Q: What does r2SCAN give for orthorhombic Ni5Ge [No. 67]?
A: The net moment is 0.00 μB per atom.

Task: estimate the r2SCAN result for LaCrO3 [Pnma].
Answer: net moment 0.00 μB per atom

Q: What does r2SCAN give for orthorhombic ZrOs2Si2 [No. 57]?
A: The net moment is 0.00 μB per atom.

Q: What does r2SCAN give for hexagonal barium metatantalate [No. 193]?
A: The net moment is 0.00 μB per atom.

Q: What does r2SCAN+rVV10 give for orthorhombic vanadyl trifluoride [No. 36]?
A: The net moment is 0.00 μB per atom.

Q: What does r2SCANh give for orthorhombic Ba9As2Se6 [No. 63]?
A: The net moment is 0.00 μB per atom.

Q: What does r2SCAN give for triclinic Pb4LuNb3O13 [No. 1]?
A: The net moment is 0.00 μB per atom.

Q: What does r2SCAN give for monoclinic LaNb7O12 [No. 14]?
A: The net moment is 0.00 μB per atom.

Q: What does HSE06 give for orthorhombic RaSrTa2O7 [No. 71]?
A: The net moment is 0.00 μB per atom.

Task: estimate the r2SCAN+U result for monoclinic Co8(IO3F)(SO4)7 [No. 8].
Answer: net moment 0.00 μB per atom

Q: What does PBEsol give for tetragonal ThPt12 [No. 139]?
A: The net moment is 0.00 μB per atom.

Q: What does PBEsol give for monoclinic Pt4Si3As [No. 4]?
A: The net moment is 0.00 μB per atom.

Q: What does r2SCAN give for tetragonal TiNbWPb [No. 139]?
A: The net moment is 0.00 μB per atom.

Q: What does r2SCAN give for TaW3B4 [Pmm2]?
A: The net moment is 0.00 μB per atom.

Task: estimate the r2SCAN result for orthorhombic BeCN2 [No. 36].
Answer: net moment 0.00 μB per atom

Task: estimate the r2SCAN result for tetragonal Co15Ga17 [No. 139] (remark: the magnetic order is undecided).
Answer: net moment 0.04 μB per atom